Simulation summary

the reaction Ti(C2H5)F3* → TiF3* + C2H5* on Al-terminated Al3Ti(110) by rev-vdW-DF2 (remark: this method puts whole depositions too far uphill) → energy of reaction with all species adsorbed separately 0.60 eV
the reaction CF3C(O)CCO* → CC(CF3)O* + CO* on Ir(211) by RPBE//rev-vdW-DF2 (remark: not checked against measurements) → energy of reaction with all species adsorbed separately -1.33 eV
reaction Mo((CH3)3CN)2* → Mo(CH3C(CH2)(CH3)N)((CH3)3CN)* + H* on Mo(110) by rev-vdW-DF2 (remark: this method puts whole depositions too far uphill; a ligand is bound by another atom than usual) → energy of reaction with all species adsorbed separately -0.70 eV
amorphous HfO2 with 6.7 OH/nm², reaction O-H* + HfCp(NMe2)3 → O-Hf(C5H5)(NMe2)2* + HNMe2 (HfCp(NMe2)3 = (cyclopentadienyl)tris(dimethylamido)hafnium) at a full inhibitor layer of ethanethiol (bound by EtSH + OH* → C2H5S* + H2O; 3.3 per nm²), in-plane cell area 1.19 nm² by r²SCAN+rVV10 (remark: not checked against measurements; a surface atom is drawn up, over an unknown barrier; one patch of a glass that a learned potential made) → reaction energy from the separated reactants to the adsorbed products -1.18 eV, reaction energy from the separated reactants to the separated products -0.96 eV
surface reaction CH2CH_ads → CH2_ads + CH_ads over Ru(10-11) by optB88-vdW//rev-vdW-DF2 (remark: not checked against measurements) → energy of reaction with all species adsorbed separately -0.84 eV
NH2/NH-terminated amorphous Si3N4 (4.3 NH2/nm², 4.3 NH/nm²), reaction [C4H11O3Si]* + Mo(CO)6 → [C4H11O3Si]Mo(CO)5* + CO at a full inhibitor layer of butyltrihydroxysilane (bound by Si(nBu)(OH)3 + NH2* → SiC4H11O3* + NH3; 3.4 per nm²), less one molecule per cell,, in-plane cell area 1.16 nm² by ωB97M-V//r²SCAN+rVV10 (remark: not checked against measurements; its edge-sharing tetrahedra may be unusually reactive; one patch of a glass that a learned potential made; the reference layer relaxed to a lower form; the slab has a lower form) → reaction energy from the separated reactants to the adsorbed products -0.05 eV
the reaction Ru(C2H5)Cl(CO)3* + H* → RuCl(CO)3* + C2H6* on Al-terminated RuAl(100) by r²SCAN+rVV10//rev-vdW-DF2 (remark: this method puts whole depositions too far uphill) → energy of reaction with all species adsorbed separately -1.06 eV
TiN(111), with a full layer of O in the places of the next N, and H on one O in three, carrying the product of O-H* + RuCp2 → O-Ru(C5H5)* + CpH, reaction Ru(C5H5)* + H2 → RuH* + CpH, in-plane cell area 0.93 nm² by r²SCAN+rVV10 (remark: not checked against measurements) → reaction energy from the separated reactants to the separated products 3.04 eV, reaction energy from the separated reactants to the separated products, with the surface annealed 2.57 eV
cleavage of CHCCHCHCC* into CHCCH* and CHCC* on PtSi(011) terminated by Si (axis convention b < a < c) by optB88-vdW//rev-vdW-DF2 (remark: not checked against measurements) → energy of reaction with all species adsorbed separately 0.89 eV
amorphous Al2O3 with 7.2 OH per nm², reaction Ru(tmm)(CO)3 → Ru(tmm)(CO)2* + CO (Ru(tmm)(CO)3 = tricarbonyl(trimethylenemethane)ruthenium) at a full inhibitor layer of bis(dimethylamino)dimethylsilane (bound by SiMe2(NMe2)2 + H* → SiC4H12N* + C2H7N; 1.8 per nm²), 1.11 nm² cell by rev-vdW-DF2//r²SCAN+rVV10 (remark: not checked against measurements; one patch of a glass that a learned potential made; the slab has a lower form) → reaction energy from the separated reactants to the adsorbed products 1.58 eV, reaction energy from the separated reactants to the separated products 1.70 eV
the reaction H2O* → OH* + H* on Rh(111) precovered with 9.9 CO per nm², 1.01 nm² cell by rev-vdW-DF2 (remark: not checked against measurements) → energy of reaction with all species adsorbed separately 0.79 eV
α-cristobalite SiO2(101) with a single-silanol surface concentration of 4.9 × 10¹⁴ cm⁻², reaction O-AlMe2* + NH2 → O-AlMe(CH2)* + NH3 (hydrogen abstraction by a radical; following O-H* + AlMe3 → O-AlMe2* + CH4; the grafted Al is bonded to one O and one OH of the surface), A_cell = 1.63 nm² by rev-vdW-DF2//r²SCAN+rVV10 (remark: not checked against measurements) → reaction energy from separated reactants to separated products -0.48 eV, reaction energy from isolated reactants to adsorbed products (before desorption) -0.80 eV, E_des of the gas-phase product 0.32 eV